formula; symmetry; method; Hill shear modulus [GPa]; polycrystalline Young's modulus (Hill) [GPa]; max. Γ phonon freq. (computed cell) [cm-1]; isotropic Poisson ratio (VRH); polycrystalline longitudinal sound velocity [km/s]; polycrystalline transverse sound velocity [km/s]
Fe3Co2Ni5; P2/m; MACE-MPA-0 (machine-learned potential); 99.26; 255.7; 265.0; 0.288; 6.247; 3.410